Computed values

According to r²SCAN, LaScPd$_2$InGa (P2$_1$/m) has a density of states N(E) averaged over approximately E$_F$ ± 0.4 eV of 0.576 states/eV per atom and a ΔE relative to the P2/m configuration of -11.24 meV atom⁻¹.

According to LDA, intermetallic Pd$_2$AuIn (P4$_2$/mmc) has a density of states N(E) averaged over approximately E$_F$ ± 0.4 eV of 0.354 states/eV per atom.

At the r²SCAN+SOC level, Sn3Cu2AgS8 (R-3m) shows a density of states N(E) averaged over approximately E$_F$ ± 0.4 eV of 0.329 states/eV per atom.

According to PBEsol+SOC, intermetallic W$_2$CoPt$_9$ (P4/mmm) has a density of states N(E) averaged over approximately E$_F$ ± 0.4 eV of 1.076 states/eV per atom, a largest local magnetic moment (spin contribution) of 1.843 μB and a largest orbital moment magnitude on any atom of 0.100 μB.

According to r²SCAN, YFeCd5 (P4/mmm) (remark: not the ground state) has a density of states N(E) averaged over approximately E$_F$ ± 0.4 eV of 0.614 states/eV per atom and a largest local magnetic moment (spin contribution) of 2.856 μB.

At the HSE06 level, indium yttrium sulfide (InYS$_2$) (Cmme) shows a density of states N(E) averaged over approximately E$_F$ ± 0.4 eV of 0.098 states/eV per atom.

At the r²SCAN+D3(BJ) level, NbW3Se6Te2 (P3m1) shows a density of states N(E) averaged over approximately E$_F$ ± 0.4 eV of 0.254 states/eV per atom.

Experimentally, LiFeO2 (tetragonal, I41/amd) has an ordered moment of 4.5 μB (for Fe, 77 K). At the r²SCAN level, LiFeO2 (I41/amd) (spins parallel) shows a density of states N(E) averaged over approximately E$_F$ ± 0.4 eV of 0.142 states/eV per atom, a spin polarization P close to the Fermi level of -24.57 % and a largest local magnetic moment (spin contribution) of 4.141 μB.